DFT results

crystal & space group & theory & calculated largest gap near E$_{F}$ [eV] & calculated E$_{gap}$ (HOMO-LUMO) [eV] & expt. \\
\hline
Al$_{2}$Se$_{3}$ & Cc, No. 9 & DFT-PBEsol & 1.822 & 1.822 & band gap = 3.1 eV (α, monoclinic) \\